interface between Cu3Au(111) and bismuth oxychloride (001) by r2SCAN+rVV10 -> spacing 2.69 Å
interface between tungsten(110) and PdCoO2(01−12) by r2SCAN+rVV10 -> spacing 1.68 Å
Au(111) on Ga2O3(01−12) (corundum structure) by r2SCAN+rVV10 -> spacing 2.22 Å
interface between palladium(111) and thorium dioxide (111) by r2SCAN+rVV10 -> spacing 2.22 Å